{"compound": "rhombohedral VCr3MgS8", "space_group": "No. 160", "method": "DFT-r2SCAN", "lattice constant a [Å]": 7.086, "lattice constant c [Å]": 16.82, "density [g/cm³]": 3.322, "mean distance to the nearest neighbour [Å]": 2.331}
{"compound": "hexagonal Ni6NbGe6", "space_group": "No. 191", "method": "DFT-PBEsol", "remark": "without LO-TO splitting", "highest zone-center phonon [cm⁻¹]": 361}